{"compound": "monoclinic Sn(NH₃)₂F₄", "space_group": "P2₁/c", "method": "r2SCAN+SOC", "valence-band spin-splitting energy [meV]": 0.00, "valence-band spin-splitting coefficient α [eV Å]": 0.00, "spin-orbit-induced spin splitting in the conduction band [meV]": 0.00, "k-linear conduction-band spin-splitting coefficient [eV Å]": 0.00}